DFT results

Calculations on [TiOF(OH)3]2- (solvent: water) (distorted square pyramidal, S = 0) with B3LYP-D4/C-PCM with no outer waters yield a bond length from Ti to F of 1.942 Å, a bond length from Ti to oxo of 1.696 Å, a shortest bond length from Ti to hydroxide of 1.972 Å and a longest bond length from Ti to hydroxide of 1.978 Å.